Calculated properties

According to r2SCAN+U, TiMnBi2O6 in Pm has a gap slope with pressure of -131 meV/GPa, a calculated gap slope with log volume of 6.84 eV, a calculated least direct gap slope with log volume of 7.22 eV, a log moment slope with log volume of 0.05 and a hydrostatic bulk modulus of 52.2 GPa.
According to DFT (r2SCAN), AgSc4 in C2/m has a resistivity times mean free path along worst axis of 26.4 ×10⁻¹⁶ Ω m² and a spin polarisation of current of -7 %.